Computed values

r2SCAN+rVV10 on rescaled r2SCAN geometries predicts that Cl at a vacancy trap site in Rh (space group Fm-3m, No. 225) (equilibrium vacancies, 1 bar Cl2, compound formation excluded) (remark: not checked against measurements) has a log10 of the solubility in Cl atoms per host atom (100 °C) of -38.9, a log10 of the solubility in Cl atoms per host atom (400 °C) of -22.8 and a log10 of the solubility in Cl atoms per host atom (800 °C) of -15.3. r2SCAN+rVV10 on rescaled r2SCAN geometries gives an interstitial chlorine atom (Cl_i) in Ta (space group Im-3m, No. 229) (HCl and H2 partial pressures of 1 bar each, compound formation neglected) (remark: not checked against measurements) a log10 of the solubility in Cl atoms per host atom (100 °C) of -35.6, a log10 of the solubility in Cl atoms per host atom (400 °C) of -21.9 and a log10 of the solubility in Cl atoms per host atom (800 °C) of -15.5. r2SCAN+rVV10 on rescaled r2SCAN geometries gives an interstitial chlorine atom (Cl_i) in Al2Pt (space group Fm-3m, No. 225) (Cl2 partial pressure of 1 bar, provided no compound precipitates) (remark: not checked against measurements; a lower, broken-up form of the interstitial isn't counted) a log10 of the solubility in Cl atoms per host atom (100 °C) of -32.6, a log10 of the solubility in Cl atoms per host atom (400 °C) of -19.3 and a log10 of the solubility in Cl atoms per host atom (800 °C) of -13.0. r²SCAN predicts that interstitial Cl in Ru2Al3 (space group I4/mmm) (under 1 bar of Cl2, if no compound forms) (remark: not checked against measurements) has a log10 of the solubility in Cl atoms per host atom (100 °C) of -62.9, a log10 of the solubility in Cl atoms per host atom (400 °C) of -37.3 and a log10 of the solubility in Cl atoms per host atom (800 °C) of -25.3. RPBE on rescaled r2SCAN geometries gives an interstitial chlorine atom (Cl_i) in Cu (space group Fm-3m, No. 225) (Cl2 partial pressure of 1 bar, provided no compound precipitates) (remark: not checked against measurements; the small cell strains the interstitial, raising its energy) a log10 of the solubility in Cl atoms per host atom (100 °C) of -58.4, a log10 of the solubility in Cl atoms per host atom (400 °C) of -34.4 and a log10 of the solubility in Cl atoms per host atom (800 °C) of -23.3. r²SCAN predicts that an interstitial chlorine atom (Cl_i) in Al2Au (space group Fm-3m, No. 225) (HCl and H2 partial pressures of 1 bar each, compound formation neglected) (remark: not checked against measurements) has a log10 of the solubility in Cl atoms per host atom (100 °C) of -47.2, a log10 of the solubility in Cl atoms per host atom (400 °C) of -27.8 and a log10 of the solubility in Cl atoms per host atom (800 °C) of -18.7. PBEsol on rescaled r2SCAN geometries gives an interstitial chlorine atom (Cl_i) in AlRu (space group Pm-3m, No. 221) (Cl2 partial pressure of 1 bar, provided no compound precipitates) (remark: not checked against measurements) a log10 of the solubility in Cl atoms per host atom (100 °C) of -65.2, a log10 of the solubility in Cl atoms per host atom (400 °C) of -38.3 and a log10 of the solubility in Cl atoms per host atom (800 °C) of -25.8. PBEsol on rescaled r2SCAN geometries gives an interstitial chlorine atom (Cl_i) in Al3Ti (space group I4/mmm, No. 139) (Cl2 partial pressure of 1 bar, provided no compound precipitates) (remark: not checked against measurements) a log10 of the solubility in Cl atoms per host atom (100 °C) of -48.8, a log10 of the solubility in Cl atoms per host atom (400 °C) of -29.2 and a log10 of the solubility in Cl atoms per host atom (800 °C) of -20.1. PBEsol on rescaled r2SCAN geometries predicts that an interstitial chlorine atom (Cl_i) in Pd (space group Fm-3m, No. 225) (Cl2 partial pressure of 1 bar, provided no compound precipitates) (remark: not checked against measurements; run without spin, though r2SCAN would give the crystal moments) has a log10 of the solubility in Cl atoms per host atom (100 °C) of -50.2, a log10 of the solubility in Cl atoms per host atom (400 °C) of -30.0 and a log10 of the solubility in Cl atoms per host atom (800 °C) of -20.6. PBEsol on rescaled r2SCAN geometries predicts that an interstitial chlorine atom (Cl_i) in Ir (space group Fm-3m, No. 225) (HCl and H2 partial pressures of 1 bar each, compound formation neglected) (remark: not checked against measurements; the small cell strains the interstitial, raising its energy) has a log10 of the solubility in Cl atoms per host atom (100 °C) of -130.0, a log10 of the solubility in Cl atoms per host atom (400 °C) of -74.5 and a log10 of the solubility in Cl atoms per host atom (800 °C) of -48.7. PBEsol on rescaled r2SCAN geometries predicts that an interstitial chlorine atom (Cl_i) in Pt (space group Fm-3m, No. 225) (Cl2 partial pressure of 1 bar, provided no compound precipitates) (remark: not checked against measurements; run without spin, though r2SCAN would give the crystal moments; the small cell strains the interstitial, raising its energy) has a log10 of the solubility in Cl atoms per host atom (100 °C) of -78.7, a log10 of the solubility in Cl atoms per host atom (400 °C) of -45.8 and a log10 of the solubility in Cl atoms per host atom (800 °C) of -30.4. PBEsol on rescaled r2SCAN geometries gives Cl at a vacancy trap site in Mo (space group Im-3m, No. 229) (equilibrated vacancies, P_HCl = P_H2 = 1 bar, provided no compound phase forms) (remark: not checked against measurements) a log10 of the solubility in Cl atoms per host atom (100 °C) of -52.3, a log10 of the solubility in Cl atoms per host atom (400 °C) of -30.7 and a log10 of the solubility in Cl atoms per host atom (800 °C) of -20.6.